First-principles data

Crystal, System, Theory, Remark, Result
"amorphous mixed oxide of indium, gallium and zinc in the atomic proportions 2:2:1", "Ga atom (bonded to 4 O at 1.83 to 1.86 Å) (the highest in coupling of 3 such), undefected host, quenched structure no. 8", r²SCAN with semicore states, such values missed their lab check; a learned potential made the glass, gallium-71 quadrupolar coupling C_Q 12.9 MHz
non-crystalline Ga-Zn oxide of metal composition Ga:Zn = 1:1, "Ga atom (bonded to 5 O at 1.87 to 2.09 Å), undefected host, quenched structure no. 2", r2SCAN meta-GGA, such values missed their lab check; a learned potential made the glass, gallium-71 quadrupolar coupling C_Q -24.0 MHz; EFG asymmetry parameter η 0.21
"amorphous mixed oxide of indium, gallium and zinc in the atomic proportions 1:3:6", "Ga atom (bonded to 4 O; 3.54 Å from the defect) at an O vacancy holding two H (charge 0; as two H on metals; the missing O was bonded to 1 Ga and 3 Zn; nearest metals Zn at 2.0 Å, Zn at 2.1 Å, Ga at 2.6 Å, Zn at 2.8 Å and Zn at 3.3 Å)", r2SCAN meta-GGA, such values missed their lab check; a learned potential made the glass, gallium-71 quadrupolar coupling C_Q 15.8 MHz; EFG asymmetry parameter η 0.75
non-crystalline In-Ga oxide of metal composition In:Ga = 1:2, "Ga atom (neighbours O at 1.84, 1.93, 1.94, 1.97 and 1.99 Å; nearest metal Ga at 3.02 Å; 2.48 Å from the defect) at interstitial H (charge +1; as a hydroxyl; nearest metals Ga at 2.5 Å, Ga at 2.5 Å, Ga at 2.7 Å, Ga at 3.3 Å and Ga at 3.5 Å)", LAK on r²SCAN geometries, "such values missed their lab check; a learned potential made the glass; the sign means little, as η is near 1", gallium-71 quadrupolar coupling C_Q -11.4 MHz; EFG asymmetry parameter η 0.94
"amorphous mixed oxide of indium, gallium and zinc in the atomic proportions 1:3:2", "Ga atom (bonded to 4 O at 1.81 to 1.91 Å), undefected host, quenched structure no. 3", LAK on r²SCAN geometries, such values missed their lab check; a learned potential made the glass, gallium-71 quadrupolar coupling C_Q 17.9 MHz
"amorphous mixed oxide of indium, gallium and zinc in the atomic proportions 1:1:2", "Ga atom (bonded to 4 O; 2.84 Å from the defect) at an O vacancy holding one H (charge -1; as H on metal; the missing O was bonded to 2 In and 2 Zn; nearest metals In at 1.7 Å, Zn at 1.9 Å, Zn at 2.0 Å, Zn at 2.6 Å and Zn at 3.3 Å)", LAK on r²SCAN geometries, "such values missed their lab check; a learned potential made the glass; it may ionize in a larger cell; metals trap two of the electrons, and in HSE06 such forms are almost never as stable as charge +1; includes a lasting rearrangement of the glass", gallium-71 quadrupolar coupling C_Q -21.1 MHz
non-crystalline Ga-Zn oxide of metal composition Ga:Zn = 2:1, "Ga atom (bonded to 4 O; 3.49 Å from the defect) at an O vacancy holding one H (charge -1; as H on metal; the missing O was bonded to 2 Ga and 1 Zn; nearest metals Ga at 1.3 Å, Ga at 2.0 Å, Zn at 2.1 Å, Ga at 3.1 Å and Ga at 3.3 Å)", r2SCAN meta-GGA, "such values missed their lab check; a learned potential made the glass; metals trap two of the electrons, and in HSE06 such forms are almost never as stable as charge +1", gallium-71 quadrupolar coupling C_Q -9.9 MHz; EFG asymmetry parameter η 0.76
"a-InGaZnO4 (low density, 5.24 g/cc)", "Ga atom (bonded to 4 O; 3.81 Å from the defect) at an O vacancy holding one H (charge -1; as H on metal; the missing O was bonded to 1 In, 1 Ga and 1 Zn; nearest metals Zn at 1.5 Å, Ga at 1.9 Å, In at 2.2 Å, Zn at 2.7 Å and In at 3.1 Å)", HSE06 on r²SCAN geometries, "such values missed their lab check; a learned potential made the glass; metals trap two of the electrons, and in HSE06 such forms are almost never as stable as charge +1", gallium-71 quadrupolar coupling C_Q 16.0 MHz
"amorphous mixed oxide of indium, gallium and zinc in the atomic proportions 4:2:3", "Ga atom (bonded to 5 O; 3.50 Å from the defect) at an O vacancy holding one H (charge +1; as H on metal; the missing O was bonded to 3 In; nearest metals In at 2.0 Å, In at 2.2 Å, In at 2.2 Å, Ga at 3.0 Å and Zn at 3.1 Å)", LAK on r²SCAN geometries, such values missed their lab check; a learned potential made the glass, gallium-71 quadrupolar coupling C_Q 13.1 MHz
Ga2O3 with an amorphous structure, "Ga atom (bonded to 4 O; 3.43 Å from the defect) at an O vacancy (charge +2; the missing O was bonded to 3 Ga; nearest metals Ga at 2.2 Å, Ga at 2.4 Å, Ga at 2.7 Å, Ga at 3.4 Å and Ga at 3.5 Å)", r2SCAN meta-GGA, such values missed their lab check; a learned potential made the glass, gallium-71 quadrupolar coupling C_Q 21.8 MHz; EFG asymmetry parameter η 0.62
non-crystalline Ga-Zn oxide of metal composition Ga:Zn = 1:2, "Ga atom (bonded to 4 O; 3.66 Å from the defect) at interstitial H (charge -1; as H on metal; nearest metals Zn at 1.7 Å, Zn at 1.7 Å, Zn at 2.6 Å, Ga at 2.6 Å and Zn at 3.4 Å)", r2SCAN meta-GGA, such values missed their lab check; a learned potential made the glass; usually not the lowest form at this charge, gallium-71 quadrupolar coupling C_Q 28.9 MHz; EFG asymmetry parameter η 0.41
"amorphous mixed oxide of indium, gallium and zinc in the atomic proportions 5:1:3", "Ga atom (bonded to 5 O at 1.87 to 2.07 Å), undefected host, quenched structure no. 3", r²SCAN with semicore states, such values missed their lab check; a learned potential made the glass, gallium-71 quadrupolar coupling C_Q -11.8 MHz
amorphous In-Ga oxide (In:Ga = 1:5), "Ga atom (bonded to 4 O; 3.54 Å from the defect) at an O vacancy holding two H (charge +2; as one H on metal and a hydroxyl; the missing O was bonded to 3 Ga; nearest metals Ga at 2.0 Å, Ga at 2.2 Å, Ga at 2.6 Å, Ga at 3.2 Å and Ga at 3.4 Å)", HSE06 on r²SCAN geometries, such values missed their lab check; a learned potential made the glass, gallium-71 quadrupolar coupling C_Q 14.6 MHz
"amorphous mixed oxide of indium, gallium and zinc in the atomic proportions 1:4:1", "Ga atom (with a share of the trapped electrons; neighbours O at 1.86 and 1.94 Å; H at 2.15 Å; nearest metal Zn at 2.40 Å; 2.15 Å from the defect) at an O vacancy holding one H (charge -1; as H on metal; the missing O was bonded to 3 Ga; nearest metals Ga at 1.8 Å, Ga at 2.2 Å, Ga at 2.4 Å, Ga at 2.8 Å and Zn at 3.2 Å)", r2SCAN meta-GGA, "such values missed their lab check; a learned potential made the glass; it may ionize in a larger cell; metals trap two of the electrons, and in HSE06 such forms are almost never as stable as charge +1; the sign means little, as η is near 1", gallium-71 quadrupolar coupling C_Q 43.6 MHz; EFG asymmetry parameter η 0.92
"amorphous mixed oxide of indium, gallium and zinc in the atomic proportions 2:3:1", "Ga atom (neighbours O at 1.83, 1.86 and 1.89 Å; H at 1.62 Å; nearest metal Ga at 2.81 Å; 1.62 Å from the defect) at an O vacancy holding one H (charge -1; as H on metal; the missing O was bonded to 2 In, 1 Ga and 1 Zn; nearest metals In at 1.5 Å, In at 1.8 Å, In at 2.6 Å, In at 2.8 Å and Ga at 3.4 Å)", HSE06 on r²SCAN geometries, "such values missed their lab check; a learned potential made the glass; metals trap two of the electrons, and in HSE06 such forms are almost never as stable as charge +1", gallium-71 quadrupolar coupling C_Q 15.7 MHz; EFG asymmetry parameter η 0.82
"amorphous mixed oxide of indium, gallium and zinc in the atomic proportions 3:1:2", "Ga atom (bonded to 5 O at 1.86 to 2.28 Å), undefected host, quenched structure no. 2", r2SCAN meta-GGA, such values missed their lab check; a learned potential made the glass, gallium-71 quadrupolar coupling C_Q -17.0 MHz; EFG asymmetry parameter η 0.45
non-crystalline In-Ga oxide of metal composition In:Ga = 3:1, "Ga atom (with a share of the trapped electrons; neighbours O at 1.86, 1.88 and 1.94 Å; nearest metal In at 2.66 Å; 1.47 Å from the defect) at an O vacancy (charge 0; the missing O was bonded to 3 In and 1 Ga; nearest metals Ga at 1.5 Å, In at 1.8 Å, In at 2.4 Å, In at 3.3 Å and Ga at 3.3 Å)", HSE06 on r²SCAN geometries, such values missed their lab check; a learned potential made the glass, gallium-71 quadrupolar coupling C_Q -17.8 MHz; EFG asymmetry parameter η 0.83
amorphous In-Ga-Zn oxide (In:Ga:Zn = 3:1:1), "Ga atom (bonded to 5 O; 3.70 Å from the defect) at interstitial H (charge -1; as H on metal; nearest metals Zn at 1.7 Å, In at 1.9 Å, In at 3.0 Å, In at 3.3 Å and Ga at 3.4 Å)", HSE06 on r²SCAN geometries, such values missed their lab check; a learned potential made the glass; usually not the lowest form at this charge, gallium-71 quadrupolar coupling C_Q 13.9 MHz
amorphous In-Ga-Zn oxide (In:Ga:Zn = 2:1:1), "Ga atom (bonded to 4 O; 2.96 Å from the defect) at interstitial H (charge -1; as a hydroxyl; nearest metals Zn at 2.5 Å, Zn at 2.6 Å, Ga at 2.7 Å, In at 2.8 Å and Ga at 3.0 Å)", r2SCAN meta-GGA, "such values missed their lab check; a learned potential made the glass; the structure isn't a minimum in HSE06; metals trap two of the electrons, and in HSE06 such forms are almost never as stable as charge +1; includes a lasting rearrangement of the glass", gallium-71 quadrupolar coupling C_Q 11.8 MHz; EFG asymmetry parameter η 0.34
non-crystalline In-Ga oxide of metal composition In:Ga = 1:1, "Ga atom (bonded to 4 O; 3.14 Å from the defect) at an O vacancy (charge 0; the missing O was bonded to 2 In and 1 Ga; nearest metals Ga at 1.5 Å, In at 1.7 Å, In at 2.7 Å, Ga at 3.1 Å and Ga at 3.2 Å)", LAK on r²SCAN geometries, such values missed their lab check; a learned potential made the glass, gallium-71 quadrupolar coupling C_Q 11.5 MHz
amorphous In-Ga-Zn oxide (In:Ga:Zn = 3:2:1), "Ga atom (bonded to 5 O; 2.51 Å from the defect) at interstitial H (charge -1; as a hydroxyl; nearest metals Zn at 2.3 Å, Ga at 2.5 Å, In at 2.7 Å, In at 2.7 Å and In at 2.7 Å)", LAK on r²SCAN geometries, "such values missed their lab check; a learned potential made the glass; it may ionize in a larger cell; metals trap two of the electrons, and in HSE06 such forms are almost never as stable as charge +1; includes a lasting rearrangement of the glass", gallium-71 quadrupolar coupling C_Q 11.8 MHz
amorphous In-Ga-Zn oxide (In:Ga:Zn = 2:1:3), "Ga atom (bonded to 4 O; 3.85 Å from the defect) at an O vacancy (charge +2; the missing O was bonded to 2 In and 2 Zn; nearest metals Zn at 2.5 Å, Zn at 2.5 Å, In at 2.5 Å, In at 3.0 Å and Zn at 3.1 Å)", r2SCAN meta-GGA, such values missed their lab check; a learned potential made the glass, gallium-71 quadrupolar coupling C_Q -9.2 MHz; EFG asymmetry parameter η 0.67
"amorphous mixed oxide of indium, gallium and zinc in the atomic proportions 1:2:1", "Ga atom (bonded to 4 O; 3.59 Å from the defect) at interstitial H (charge -1; as H on metal; nearest metals Ga at 1.5 Å, Ga at 2.7 Å, In at 2.8 Å, Ga at 3.0 Å and Ga at 3.0 Å)", HSE06 on r²SCAN geometries, such values missed their lab check; a learned potential made the glass; usually not the lowest form at this charge; includes a lasting rearrangement of the glass, gallium-71 quadrupolar coupling C_Q 19.8 MHz